First-principles data

Compound  Symmetry  Case  Method  Remark  Result
hydroxylated α-Al2O3(0001) surface with 15.3 nm⁻² of bridging OH  -  reaction O-H* + AlH3(NMe3) → O-AlH2(NMe3)* + H2 (first ligand exchange), 1.37 nm² surface cell  r²SCAN+rVV10  -  μ_after − μ_before for the surface in this step (per cell, outward component, without any gaseous product) 0.29 e Å
product complex of the gas-phase ligand exchange Ta((CH3)3CN)(N(CH3)2)3 + Al(CH3)2Cl → Ta((CH3)3CN)(N(CH3)2)2Cl + Al(N(CH3)2)(CH3)2  -  multiplicity: singlet  PW6B95-D3(BJ)//ωB97X-D3(BJ)  not checked against measurements  298 K enthalpy referenced to the isolated reactants -197.6 kJ mol⁻¹
crystalline MgCl2  R-3m  etch reaction MgCl2(s) + 2 Hacnac(g) → Mg(acnac)2(g) + 2 HCl(g) (acnac = 4-iminopent-2-en-2-olate)  ωB97M-V//r²SCAN+rVV10  only r2SCAN+rVV10 has a lab check's verdict  overall ΔE per removed atom 2.16 eV
Ge(111) with a monolayer of H (one on each outermost Ge atom)  -  etch step (*Ge)SiH2(OH) + H2O(g) → *GeH + SiH2(OH)2(g) (H2O breaking the last Si-Ge back bond), 1.25 nm² supercell  HSE06-D3(BJ)//r²SCAN+rVV10  not checked against measurements  E_ads of the reactant (negative if bound) -0.37 eV; reaction energy from separated reactants to separated products -0.44 eV; energy of the adsorbed products relative to the separated reactants -0.74 eV; energy required to desorb the volatile reaction product 0.30 eV
GaN  -  pair made of In substituting for Ga and B substituting for Ga, charge +1, spin 1/2, about C1 symmetry, nucleus: B with 3 N at 1.51 to 1.54 Å, part of the defect, 2.78 Å from the atom with the most spin  HSE06  in a test radical the isotropic part was over 25% off the all-electron value  smallest-magnitude ¹¹B A-tensor principal component -0.75 MHz; ¹¹B principal hyperfine component A_2 (intermediate in magnitude) -0.77 MHz; largest-magnitude principal value of the ¹¹B hyperfine tensor 1.27 MHz; core spin-polarisation contribution to the ¹¹B Fermi contact term 0.85 MHz
Ru  P63/mmc  N-O pair (interstitial N and interstitial O), 96-site supercell, 2.23 Å apart, sharing 1 host neighbour, N beside 4 Ru, O beside 4 Ru  RPBE on rescaled r²SCAN geometries  not checked against measurements  pair binding energy (positive when binding is favorable) -1.003 eV
Al7BN8  Cm  Mn substituting for Al, ordered alloy, 4b site with 4 N nearest neighbors at an average distance of 1.90 Å, chemical potentials set to those of the pure elements  HSE06  a hybrid suits this metal reservoir poorly; not checked against measurements  charge-state -2 formation energy (E_F at the VB maximum) 9.78 eV
H-terminated Si0.5Ge0.5(100)-(2×1) (one H per dimer atom)  -  surface Si atom (bonded to Si and 2 Ge, and to Si of the adsorbate; level with the adsorbate-free surface's top heavy atom) beside the adsorbed product of the step Si-H* + SiH(NMe2)3 → Si-SiH(NMe2)2* + HNMe2, 0.82 nm⁻² coverage  HSE06 ΔSCF on r²SCAN+rVV10 geometries  its lab check passed, but had no case like this; one random arrangement of the alloy; the product may have lower forms  Si 2p3/2 core ionization energy (relative to the vacuum level of the surface with no adsorbate, calibrated using one experimental peak) 103.93 eV; binding energy offset of the silicon 2p3/2 photoemission peak from the substrate's own peak -0.07 eV
AuAl2  Fm-3m  Ni substituting for Al  r2SCAN  -  QTAIM atomic charge q(Ni) 0.08 e; local magnetic moment on Ni 0 Bohr magnetons; V_rel -3.7 Å^3; d_min(Ni-Au) 2.62 Å; d_min(Ni-Al) 2.95 Å
fluorine incorporated in place of oxygen in an amorphous In-Ga-O network (In-to-Ga ratio of 1 to 5)  -  O site, first coordination shell in the undefected structure: 2 Ga (1.85, 1.86 Å) + 1 In (2.18 Å)  HSE06  a learned potential made the glass; not checked against measurements; one site in one model  Fermi level, counted upwards from the conduction band minimum, at which the ion takes two electrons and parts into a neutral O vacancy and a distant ion (charge +1) 0.25 eV
rhombohedral perovskite LaAlO3  -  Si interstitial  r2SCAN  the spin is unsure; a lower state may be missing  number of unpaired electrons in the +4 charge state 0.0; number of unpaired electrons in the +3 charge state 1; number of unpaired electrons in the +2 charge state 0.0; number of unpaired electrons in the +1 charge state 1; number of unpaired electrons in the 0 charge state 0.0; local magnetic moment on the Si atom in charge state +3, within its PAW sphere 0.23 Bohr magnetons
Ir  Fm-3m  random distribution of Ti on the Ir sublattice, 5.8 defects per 100 lattice sites  r²SCAN on PBEsol geometries  -  density of states at the Fermi level 0.81 states/(eV atom)
BN  F-43m  Mg on B's site next to Mg on B's site, in its lowest form at each charge  r2SCAN  the pair may not be bound; not checked against measurements  lowest eigenvalue of the elastic dipole tensor in charge state -2, with the Fermi level at the VBM (positive for lattice expansion) 44.0 eV; intermediate principal value of the elastic dipole tensor (positive = expansive) for charge state -2, Fermi level at the VBM 54.2 eV; maximum eigenvalue of the elastic dipole tensor P_ij for q = -2 and E_F = E_VBM (positive = expansive) 55.9 eV
a single Zn adatom on bare AlN(10-10)  -  -  r²SCAN+rVV10  this method missed its lab check on barriers  hopping diffusion barrier E_hop along the lowest-barrier direction 0.460 eV; hopping diffusion barrier along the second easiest direction 0.763 eV
F-43m InSb host with sulfur incorporated at 1.56% of the antimony lattice positions (2.3×10²⁰ cm⁻³)  -  regular array of uncharged dopant atoms, r2SCAN+rVV10-optimized cell of the undoped host, spin-orbit effects omitted  LAK on r²SCAN geometries  not checked against measurements  free electrons per dopant 1
α-cristobalite SiO2(101) with 4.9 single silanols per nm²  -  band of the Si-O stretch of O bonded to Mo and Si (mixed with the rock of CH3 bonded to N; one mode per cell) at the reacting site after the step O-H* + Mo(NtBu)2(NMe2)2 → O-Mo(NtBu)2(NMe2)* + HNMe2, 1.6 nm² cell  r²SCAN+rVV10  the product may have lower forms  mean bond length ⟨r⟩ of the stretching bonds 1.598 Å; axial component of the bond's Cartesian interatomic force constant 26.8 eV/Å²; contrib. of named motion to band 39 %
non-crystalline InGaZnO4  -  reaction Zn-O + CH3OH → Zn-OCH3 + H-O of one molecule with one Zn-O bond, at one 1.99 Å bond picked for a low product, with the attacked Zn bonded to 5 O, and the leaving O to 1 Ga, 2 Zn and 1 In at angles of 88°, 104° and 137° to the bond  PBE0-D3(BJ) on r²SCAN+rVV10 geometries  the same calculation in r2SCAN+rVV10 missed its lab check on reaction energies; a learned potential made the glass; other bonds change too; the search is unsure in glasses with a metal; the molecule splits at another bond first; the attacked bond doesn't fully break  ΔE_rxn (vs. free molecule + empty glass, negative = favourable) 0.31 eV
amorphous Al2O3 on an amorphous SiO2 substrate  -  Si atom (bonded to 4 O at 1.58 to 1.81 Å; 2.4 Å from the defect's centre; 4.5 Å into the amorphous SiO2 from the interface) at an O vacancy (charge +2; 2.9 Å into the amorphous SiO2 from the interface) in a stack  HSE06 ΔSCF  atoms' shifts narrowly missed their lab check; one small model of the interface; the frozen core made Si's shifts 12% too large in test molecules  XPS binding-energy shift of Si 2p from the same atom's defect-free value 2.78 eV
wurtzite ZnO with Sc on 8.33% of the cation sites and compensating vacancies on 4.17% of the cation sites  -  stress-free, one quasi-random Zn42Sc4O48 cell, single domain  HSE06  not checked against measurements  piezoelectric coefficient e31 -0.41 C/m2; piezoelectric coefficient e15 -0.35 C/m2; effective piezoelectric stress coefficient e31,f of a clamped film -2.34 C/m2
amorphous In-Ga-Zn-O (In:Ga:Zn = 3:2:1)  -  O atom (bonded to 2 In and 1 Ga; 2.97 Å from the defect) at an O vacancy (charge 0; the missing O was bonded to 4 In; nearest metals In at 1.7 Å, In at 2.1 Å, In at 2.1 Å, In at 2.3 Å and Ga at 3.3 Å)  r2SCAN  not checked against measurements; a learned potential made the glass; with the core hole its sign may differ  initial-state O 1s core-level shift (CLS) from the mean O binding energy in the defect-free film -0.45 eV; O 1s BE shift (initial state only, same atom, defective minus pristine) 0.07 eV
MgO  -  pair made of Sc substituting for Mg and F substituting for O, charge state 0, S = 1, approximately Cs symmetry  HSE06  the ground state is unsure  integrated spin density summed over all F sites 0.17 electrons; integrated spin density summed over all Mg sites 0.52 electrons; integrated spin density summed over all O sites 0.38 electrons; integrated spin density summed over all Sc sites 0.94 electrons
surface reaction CCCC(CF3)O* → CCCC(CF2)O* + F* over θ-CuAl2(101) (Al/Cu termination)  -  -  r²SCAN+rVV10//rev-vdW-DF2  not checked against measurements; the surface itself rearranges  energy change of the surface reaction, each species adsorbed on its own -1.07 eV
argutite (GeO2)  -  Rh substituting for Ge, N↑ − N↓ equivalent to 2 μB at q = +1 and 1 μB at q = 0  r2SCAN  such values missed their lab check  reorganization energy in charge state +1, from the optimized geometry of charge state 0 0.59 eV; Huang-Rhys parameter for charge state +1, from the relaxed geometry of charge state 0 8.0; ħω_eff, charge state q = +1, along the +1/0 configuration coordinate 60 meV; reorganization energy in charge state 0, from the optimized geometry of charge state +1 0.62 eV; Huang-Rhys parameter for charge state 0, from the relaxed geometry of charge state +1 8.3; ħω_eff, charge state q = 0, along the +1/0 configuration coordinate 62 meV
gaseous AsH2(iPr)  -  name: isopropylarsine  G0W0@ωB97X-D3(BJ)//ωB97X-D3(BJ)  -  ionisation energy of occupied level 7, counted from the highest, degenerate levels grouped 14.4 eV; ionisation energy of occupied level 8, counted from the highest, degenerate levels grouped 15.1 eV; ionisation energy of occupied level 9, counted from the highest, degenerate levels grouped 15.7 eV; ionisation energy of occupied level 10, counted from the highest, degenerate levels grouped 18.6 eV
Al(C2H5)I adsorbed on the ZrAl3(110) surface, D0₂₃ structure, Al-terminated  -  -  rev-vdW-DF2  some starts fell apart, so it may be short-lived  Bader charge on the adsorbate (net) -0.55 e; work-function difference between the surface with and without the adsorbate, one adsorbate per 1.47 nm² 0.09 eV; largest harmonic frequency of the adsorbed species 2982 cm⁻¹
wurtzite AlN with Mg on 16.7% of the cation sites and Zr on 16.7% of the cation sites  -  (0001) film at -3% biaxial strain, one quasi-random Al32Mg8Zr8N48 cell, lowest unconstrained path found for polarization reversal in 48 formula units  r2SCAN  not checked against measurements  polarisation switching barrier 65.2 meV per formula unit
added Ir atom in a-SiBCN (8% H)  -  charge state +1, E_F at midgap, averaged over the lowest-energy site of each cell  PBEsol on r²SCAN geometries  not checked against measurements; the glass is a bond-switching model; the guest binds to a flaw of the glass in some cells; an electronic state is unsure; the glass settled further in some cells  E_sol (ref. bulk Ir) 0.13 eV; formation energy with μ_Ir set to the energy of an isolated Ir atom -8.25 eV
anatase TiO2  I41/amd  vanadium (V, which isn't a vacancy) on Ti's site, charge 0, spin 1/2, about Cs symmetry, nucleus: Ti with 6 O at 1.90 to 1.99 Å, 3.01 Å from the atom with the most spin, mean of 2 alike  HSE06  hardly checked against measurements for such a metal  ⁴⁷Ti isotropic hyperfine coupling constant -4.67 MHz; ⁴⁷Ti anisotropic hyperfine coupling b (A∥ = a + 2b) -0.34 MHz
wurtzite Al0.67Sc0.33N(0001) film sandwiched between Ti-terminated TiN(111) electrodes under short-circuit conditions  -  8 cation planes thick, ordered alloy with zigzag chains of the rarer cation, rock-salt TiN strained to fit the film, abrupt single-domain model, polarized from bottom to top, with one N vacancy in the layer of cation plane 3 from the bottom, one per 55 Å², neutral cell  r²SCAN+rVV10  not checked against measurements; the electrode is strained by up to 5.6%  energy of vacancy formation (uncorrected, N2 reservoir at 0 K) 4.96 eV; excess Bader electron count due to the defect, summed over the bottom electrode's own atoms 0.24; number of electrons donated by the defect to the top electrode's own atoms (Bader analysis) 0.01
HfSiO4  I41/amd  Ti on Hf's site next to a vacancy of Si, charge -1, spin 1/2, about C2v symmetry, nucleus: Si with 4 O at 1.62 to 1.64 Å, 4.28 Å from the atom with the most spin, mean of 2 alike  r²SCAN on HSE06 geometries  the isotropic part lacks core polarization  isotropic hyperfine constant a(²⁹Si) 0.80 MHz; axial component b of the ²⁹Si hyperfine tensor (A∥ = a + 2b) -0.12 MHz
clean Au(111) single-crystal surface  -  ordered monolayer of the carboxylic acid C3H6O2 (R-COOH → RCOO* + ½ H2, R = ethyl), 3.92 molecules/nm², 2 per cell  optB88-vdW on rev-vdW-DF2 geometries  not checked against measurements; noisy by about 0.05 eV; without the herringbone reconstruction  bare-surface work function Φ_0 5.50 eV
hydroxylated hexagonal La2O3(0001) surface at a coverage of 10.0 OH nm⁻²  -  surface O atom (bonded to 5 La; 3.3 Å below the adsorbate-free surface's top heavy atom) beside the adsorbed product of the step O-Zr(NEtMe)3* + H2O → O-Zr(NEtMe)2(OH)* + HNEtMe (earlier: Zr(NEtMe)4 binds at O-H and loses NEtMe as HNEtMe), 0.83 nm⁻² coverage  r²SCAN on r²SCAN+rVV10 geometries  one of several forms of this termination; the surface is metastable, as it has a lower form; the product may have lower forms; a little less sure, as it converged slowly  q_Bader(O) with the core hole (hole charge included) -0.85 e